{"compound": "BiSeI", "space_group": "P21/m", "system": "2D slab, 1-layer slab", "method": "LAK", "remark": "doubtful: it includes the strain energy of another functional's geometry", "enthalpy of formation [eV/atom]": -0.47}
{"compound": "Ta4Nb3", "space_group": "R-3m", "method": "LDA", "remark": "doubtful: it includes the strain energy of another functional's geometry", "enthalpy of formation [eV/atom]": 0.02}
{"compound": "BiAs3S6", "space_group": "P21/m", "system": "2D slab, 1-layer slab", "method": "optB86b-vdW", "remark": "doubtful: it includes the strain energy of another functional's geometry", "enthalpy of formation [eV/atom]": -0.21}
{"compound": "MgFe4Sn6", "space_group": "I-42m", "method": "r²SCAN+rVV10", "remark": "doubtful: it includes the strain energy of another functional's geometry", "enthalpy of formation [eV/atom]": 0.12}
{"compound": "LaScHfPt2", "space_group": "I-4m2", "method": "PBEsol", "enthalpy of formation [eV/atom]": -0.94}
{"compound": "Rh3Co4", "space_group": "R3m", "method": "MACE-MPA-0 (machine-learned potential)", "enthalpy of formation [eV/atom]": 0.09}
{"compound": "Hf3Rh2NiGa3", "space_group": "P-62m", "method": "PET-OMat-S (machine-learned potential)", "enthalpy of formation [eV/atom]": -0.76}
{"compound": "Ba2CuZn", "space_group": "P63/mmc", "method": "BEEF-vdW", "remark": "doubtful: it includes the strain energy of another functional's geometry", "enthalpy of formation [eV/atom]": -0.17}
{"compound": "YScSn", "space_group": "P4/nmm", "method": "PBEsol", "enthalpy of formation [eV/atom]": -0.71}
{"compound": "Sc5Pd4Zn", "space_group": "P4/mmm", "method": "PET-OMat-S (machine-learned potential)", "enthalpy of formation [eV/atom]": -0.80}
{"compound": "Sr2IrN2", "space_group": "I4/mmm", "method": "PET-MAD-S 1.6 (machine-learned potential)", "enthalpy of formation [eV/atom]": -0.74}
{"compound": "LaPdAg2In4", "space_group": "R-3m", "method": "vdW-DF3-opt1", "remark": "doubtful: it includes the strain energy of another functional's geometry", "enthalpy of formation [eV/atom]": -0.32}
{"compound": "NiCu4Ag2Zn", "space_group": "P4/mmm", "method": "MACE-MPA-0 (machine-learned potential)", "enthalpy of formation [eV/atom]": 0.07}
{"compound": "Ba2Ag3In6", "space_group": "P-62m", "method": "HSE06", "remark": "doubtful: it includes the strain energy of another functional's geometry", "enthalpy of formation [eV/atom]": -0.33}
{"compound": "In2AlNP2", "space_group": "Imm2", "method": "PBEsol", "enthalpy of formation [eV/atom]": -0.23}
{"compound": "ZnRe2O8", "space_group": "P-3m1", "method": "LDA", "remark": "doubtful: it includes the strain energy of another functional's geometry", "enthalpy of formation [eV/atom]": -1.91}
{"compound": "Cd2SnO4", "space_group": "Pbam", "method": "r²SCAN+rVV10", "enthalpy of formation [eV/atom]": -1.62}
{"compound": "ScMo5", "space_group": "C2/m", "method": "MACE-MPA-0 (machine-learned potential)", "enthalpy of formation [eV/atom]": 0.01}
{"compound": "Ag2La4HgSn", "space_group": "Pmmm", "method": "LDA", "enthalpy of formation [eV/atom]": -0.47}
{"compound": "ZnTaVO6", "space_group": "Cm", "method": "LDA", "remark": "doubtful: it includes the strain energy of another functional's geometry", "enthalpy of formation [eV/atom]": -2.60}
{"compound": "Na4OI2", "space_group": "I4/mmm", "method": "MACE-MPA-0 (machine-learned potential)", "enthalpy of formation [eV/atom]": -1.39}
{"compound": "GdNi2Pd2In", "space_group": "Imm2", "method": "r2SCAN", "enthalpy of formation [eV/atom]": -0.51}
{"compound": "PtCuAl", "space_group": "P-3m1", "method": "MACE-MPA-0 (machine-learned potential)", "enthalpy of formation [eV/atom]": -0.65}
{"compound": "Ge2SbAsF10", "space_group": "P1", "method": "vdW-DF3-opt2", "enthalpy of formation [eV/atom]": -2.24}
{"compound": "Pb6S2Te3Se", "space_group": "C2", "method": "PET-MAD-S 1.6 (machine-learned potential)", "enthalpy of formation [eV/atom]": -0.58}
{"compound": "CsKAs3", "space_group": "Fmmm", "method": "PBEsol", "enthalpy of formation [eV/atom]": -0.40}
{"compound": "In3Al2P3Sb2", "space_group": "Cm", "method": "HSE06", "enthalpy of formation [eV/atom]": -0.35}
{"compound": "Cu4Ga3AlO8", "space_group": "P-3m1", "method": "PBEsol", "enthalpy of formation [eV/atom]": -1.55}
{"compound": "Sr2BiSbO4BrCl", "space_group": "Pm", "method": "MACE-MPA-0 (machine-learned potential)", "enthalpy of formation [eV/atom]": -2.17}
{"compound": "ordered Mn8Si0.5Ge0.5", "space_group": "C2/m", "method": "optB88-vdW", "remark": "doubtful: it includes the strain energy of another functional's geometry", "enthalpy of formation [eV/atom]": -0.05}
{"compound": "HfTiAuN", "space_group": "Cmcm", "method": "r2SCAN", "enthalpy of formation [eV/atom]": -1.36}
{"compound": "LaY3Zn3Ga", "space_group": "R3m", "method": "rVV10", "remark": "doubtful: it includes the strain energy of another functional's geometry", "enthalpy of formation [eV/atom]": -0.41}